Computed values

crystal	system	functional	remark	transition-state energy relative to the adsorbed state [eV]	energy of the transition state with respect to the separated reactants [eV]
amorphous SiO2 with 4.1 OH per nm²	reaction O-H* + Ru(cymene)(chd) → O-Ru(cymene)(chd·H)* (Ru(cymene)(chd) = (1,3-cyclohexadiene)(p-cymene)ruthenium), 1.45 nm² cell	r²SCAN+rVV10	this method missed its lab check on barriers; a lower path may exist; one patch of a glass that a learned potential made; the saddle may be that of another motion; the slab has a lower form	0.64	-0.63